Calculated properties

Si-terminated CoSi₂(111)/N-terminated TaN(0001) (WC type) coincidence interface with Mo on the Co site, one solute atom per 0.86 nm², matched at 7:12 surface cells, rotated by 10.9°, TaN strained by -2.2% and -2.2%
functional: DFT-r2SCAN
remark: not checked against measurements; an idealized interface, with no sites tried inside the TaN; a lower structure may exist; the clean interface may be only metastable; the conductor would break within itself first; the fracture surfaces are metastable
free-surface segregation energy from its most stable form, off the lattice sites beside an empty Co site, in bulk CoSi2 (negative if bound) (solute on the TaN fracture surface): -2.06 eV

reaction Si3H8* → SiH3SiH2* + SiH3* on Si-terminated PtSi(011) (axes b < a < c) precovered with 4.4 PF3 per nm², 1.58 nm² cell
functional: r2SCAN+rVV10//rev-vdW-DF2
remark: the same calculation in rev-vdW-DF2 missed its lab check on clean surfaces' barriers; the layer has a lower arrangement that the search missed; the layer rearranges into a lower form than its reference; the search may have missed a lower arrangement of the layer; only an estimate, as no saddle converged
apparent activation energy relative to the gas-phase reactant: -0.84 eV
ETS(covered) − ETS(clean), both relative to the gas phase: -0.86 eV

Si₂H₆ on the clean wurtzite ZnO(101̄0) surface, coverage 0.75 per nm², reacted: split into Si2H4 (on O and Zn) and 2 × H (on Zn), 2 Si-H bonds opened
functional: rev-vdW-DF2//r2SCAN+rVV10
remark: not checked against measurements; other products may be lower
adsorption energy with surface reaction, referenced to the gas-phase molecule (exothermic negative): -2.23 eV

boron nitride (F4̄3m), C_B-Vac_B, charge +1, Cs symmetry, atom: the defect's C, with 4 N as neighbours
functional: DFT-r2SCAN
largest principal self-force constant with all other atoms frozen: 40.3 eV/Å²
on-site force constant along the intermediate principal axis (all other atoms fixed): 39.7 eV/Å²
on-site IFC (softest axis, other atoms fixed): 34.1 eV/Å²